Computed values

According to rVV10, GePS$_{3}$ (Pc, monoclinic) has a m$_{e}$* of 0.72 m0.
According to PBEsol, GeSi$_{4}$C$_{4}$Sn (Imm2, orthorhombic) ((001) in-plane biaxial strain of -3%) has a unit-cell parameter a of 3.173 Å, a unit-cell edge length b of 3.175 Å, a unit-cell edge length c of 24.89 Å, a ρ of 4.657 g/cm3, a nearest-neighbor distance averaged over all atoms of 1.954 Å and a minimum first-shell coordination distance d$_{min}$ of Sn of 2.118 Å.
According to PBE, Hf$_{2}$ZrGeO$_{8}$ (Pmm2, orthorhombic) (in the unit cell of Hf$_{2}$ZrNbO$_{8}$) has a nearest-neighbor distance averaged over all atoms of 2.033 Å and a mean Ge-site bond distance (CN = 4) of 2.004 Å.
According to PBE, BaZrAu$_{4}$Al$_{4}$ (P4mm, tetragonal) (P = 8 GPa) has a unit-cell parameter a of 4.286 Å, a unit-cell edge length c of 10.44 Å, a ρ of 9.733 g/cm3, a nearest-neighbor distance averaged over all atoms of 2.636 Å, a minimum first-shell coordination distance d$_{min}$ of Zr of 3.234 Å and a longest Zr–neighbour distance in the first coordination sphere of 3.261 Å.